Computed values

We ran diffusion Monte Carlo on cohesion (with LDA's fixed nodes, against r2SCAN+rVV10) on Sc3SbSe6 in C2/m, no. 12 and found that its correction by diffusion Monte Carlo to the cohesive energy is -0.22 eV per atom.
When ScHS in P-6m2 is calculated with diffusion Monte Carlo on cohesion (with LDA's fixed nodes, against r2SCAN+rVV10), the correction by diffusion Monte Carlo to the cohesive energy is -0.24 eV per atom and the lowering of the cohesive energy by diffusion Monte Carlo is 0.24 eV per atom.
When alpha-Zr2N2S is calculated with diffusion Monte Carlo on cohesion (with LDA's fixed nodes, against r2SCAN+rVV10), the correction by diffusion Monte Carlo to the cohesive energy is -0.04 eV per atom.
We ran diffusion Monte Carlo on cohesion (with LDA's fixed nodes, against r2SCAN) on CaTe2O5 in P21/c, no. 14 and found that its correction by diffusion Monte Carlo to the cohesive energy is -0.31 eV per atom.